When LaLuAl₂O₆ [#155] (+3% equibiaxial strain in (0001), other strain components zero) is calculated with GGA-PBE (remark: doubtful), the strain-induced change in total energy is 26.89 meV/atom. When MnRuCo₂Sn₂ [#164] (at the lattice parameters of MnRuCo₂Ge₂) is calculated with DFT-LDA, the DOS near EF (about ±0.2 eV) is 0.440 states/eV per atom, the degree of spin polarisation around EF is 53.38 % and the maximum local spin moment is 2.949 Bohr magnetons. We ran GFN1-xTB (tight binding) on ordered Sn₀.₁₂₅Si₀.₃₇₅Ge₀.₅ [#156] and found that its atomic volume is 24.3 Å³ per atom. We ran PET-MAD-S 1.6 (machine-learned potential) on HfMo2N3 [C2/m] (C2/m order with 33% unlike pairs) and found that its atomic volume is 10.7 Å³ per atom. When InB₃N₄ [#187] is calculated with DFT-LDA, the formation energy is 0.60 eV atom⁻¹. When rhombohedral Sb [R-3m] is calculated with SevenNet-0 (machine-learned potential), the lowest ω_opt(Γ) (< 0 if imaginary) is 97.26 1/cm. When Co3Au3Sn2 [Amm2] (-1% uniaxial strain along [100]) is calculated with MACE-MPA-0 (machine-learned potential), the strain-induced change in total energy is 0.188 meV/atom and the uniaxial stress (+ tensile, − compressive) is -0.370 GPa. We ran MACE-MPA-0 (machine-learned potential) on ordered Ge₀.₇₅Sn₀.₂₅ [#115] and found that its C44 is 33.54 GPa, its Poisson's ratio νH in the Hill approximation is 0.306, its Vickers hardness HV from an empirical formula is 3.838 GPa, its polycrystalline longitudinal sound velocity is 4.117 km s⁻¹, its transverse wave speed cT in a polycrystalline solid is 2.177 km s⁻¹ and its elastic Debye temperature θD is 244.4 K. We ran PBE+D3 on Na6CdBr8 [Fm-3m] (on the lattice of Na6CdCl8) (remark: doubtful) and found that its harmonic mean of the directional hole effective masses is 1.614 mₑ. When SnSi₂Ge₃ [#156] is calculated with PET-OMat-S (machine-learned potential) (remark: without LO-TO splitting), the highest phonon wavenumber at q = 0 (without LO–TO splitting) is 377 1/cm. We ran GGA-PBEsol on PtPdGeSi [#6] (-1% axial strain in the [100] direction) and found that its unit cell dimension a is 5.620 Å, its b-axis length is 3.584 Å, its lattice parameter c is 6.085 Å, its density is 10.90 g cm⁻³, its mean nearest-neighbor separation is 2.453 Å and its minimum distance from Si to its nearest neighbors is 2.401 Å. We ran GGA-PBE on FeMoAs₂ [#31] (biaxial ε∥ = -1.5%, (100) plane) and found that its longest Mo–neighbour distance in the first coordination sphere is 2.594 Å and its perpendicular strain ε⊥ along the (100) normal is 1.528 %. When ordered Zr₀.₅Ti₀.₅Si [#11] is calculated with PBE+SOC, the DOS near EF (about ±0.2 eV) is 0.302 states/eV per atom. When SnSi3 [P-4m2] (+2.25% uniaxial strain along [110]) is calculated with revPBE, the strain-induced change in total energy is 3.465 meV/atom and the uniaxial stress (+ tensile, − compressive) is 2.065 GPa. When ScP [#194] (at the lattice parameters of TiP) is calculated with GGA-PBEsol, the DOS near EF (about ±0.2 eV) is 0.169 states/eV per atom. When ZrCoP [F-43m] is calculated with WC (remark: doubtful), the me* is 1.25 mₑ.